bridgmanite (magnesium metasilicate), substitutional P impurity at the Si site (P<sub>Si</sub>), Δμ at the growth limit of lowest defect ΔH<sub>f</sub> by r²SCAN with HSE06 band edges → formation energy (charge +1, Fermi level at VBM) -1.80 eV, formation energy (charge 0, Fermi level at VBM) 4.20 eV, formation energy (charge -1, Fermi level at VBM) 9.47 eV
tetragonal ZnSiSb<sub>2</sub> (I-42d, tetragonal), Sb on the Si site (Sb<sub>Si</sub>), Δμ at the growth limit of lowest defect ΔH<sub>f</sub> by r²SCAN+rVV10 with HSE06 band edges (remark: further charges may be stable) → formation energy (charge +1, Fermi level at VBM) 0.21 eV, formation energy (charge 0, Fermi level at VBM) 0.97 eV
La2Zr2O7 (Fd-3m), interstitial Zr, in the growth that favours it most by r²SCAN with HSE06 band edges (remark: further charges may be stable) → formation energy (charge -2, Fermi level at VBM) 12.40 eV
chalcopyrite copper aluminium diselenide (I-42d, tetragonal), Cu self-interstitial (Cu<sub>i</sub>), Δμ at the growth limit of lowest defect ΔH<sub>f</sub> by r²SCAN with HSE06 band edges → formation energy (charge +1, Fermi level at VBM) 0.51 eV, formation energy (charge 0, Fermi level at VBM) 2.47 eV, formation energy (charge -1, Fermi level at VBM) 4.45 eV